{"formula": "bilayer of BiTeBr (Br-Bi-Te from the bottom) on BiTeBr (Te-Bi-Br from the bottom) sliding from AbC AcB to AbC BaC stacking", "case": "stacking notation starts at the bottom, capitals mark anions", "xc": "DFT (LDA)", "remark": "the same calculation in r2SCAN+rVV10 missed its lab check", "width of a shear domain wall (Frenkel-Kontorova model) [nm]": 2.86}